Simulation summary

## gas-phase reaction SbCl2(NMe2) → SbCl2 + NMe2
ωB97M(2)//PBE0-D3(BJ) results
remark: not checked against measurements
DH_298 (bond dissociation enthalpy): 245.1 kJ/mol

## clean a-InGaZnO4 slab, surface Ga atom (bonded to 4 O, and to C of the adsorbate; 0.9 Å below the adsorbate-free surface's top heavy atom) beside intact adsorbed MgCp2, adsorbed at a surface density of 0.86 × 10¹⁴ per cm²
HSE06 ΔSCF on r2SCAN+rVV10 geometries results
remark: its lab check passed, but had no case like this; one small patch, and a learned potential made the glass; partly dissociated, with a bond stretched by over 18%; at best metastable, as a reacted form is lower
gallium 2p3/2 core-electron binding energy shift (ΔCEBE) from the same level in the substrate: -0.20 eV